First-principles data

Calculations on a SH-treated Ga dangling bond (N3 back-bonded) near the Si3N4/GaN interface on the polar faces (depth 0.6 Å in the GaN, Ga-polar (0001) face against Si3N4, interface 1) with r2SCAN (remark: one site in one model; a metastable level in HSE06; the glass itself may hold the carrier; a lower structure may be missing; a nearby site is lower; a lower state of another sort isn't counted; the same calculation in HSE06 missed its lab check) yield a thermodynamic charge transition level ε(+1/0) referenced to the GaN valence band maximum of 0.45 eV.
With binary-encounter-Bethe (BEB) theory on G0W0 levels//ωB97X-D3(BJ), we obtain for gaseous GeF2(OH)2 (name: difluorodihydroxygermane) (remark: not checked against measurements) a Maxwellian-averaged ionization rate coefficient at an electron temperature of 2 eV of 3.6e-17 m³/s, a Maxwellian-averaged ionization rate coefficient at an electron temperature of 3 eV of 5.3e-16 m³/s, a Maxwellian-averaged ionization rate coefficient at an electron temperature of 5 eV of 5.5e-15 m³/s and a Maxwellian-averaged ionization rate coefficient at an electron temperature of 10 eV of 4e-14 m³/s.
With rev-vdW-DF2, we obtain for the reaction Rh(cod)(Cp)* → Rh(cod)* + (Cp)* on Rh(211) precovered with 11.2 H per nm² (1.78 nm² cell, cod: 1,5-cyclooctadiene) (remark: the barrier may be too high, as the path starts above the reactants' lowest state) a stretched Rh-C bond length in the TS geometry (bond breaking) of 2.54 Å, an imaginary frequency of the transition state (magnitude, rigid slab) of 124 cm^-1, a net adsorbate charge at the transition state from Bader analysis of -0.02 e and a ZPE correction to E_a,fwd of -0.09 eV.
Calculations on interstitial H in amorphous In2O3 (in cells of 150 atoms) (q = -1, hydroxyl site: O coordinated by In (2.10 Å), In (2.19 Å), next O 1.69 Å away from H) with r2SCAN (remark: a learned potential made the glass; this method's wavenumbers just missed their lab check) yield a calculated harmonic O-H stretch frequency of 3320 cm^-1, an O–H distance of 0.982 Å and a QTAIM charge of H of 0.58 e.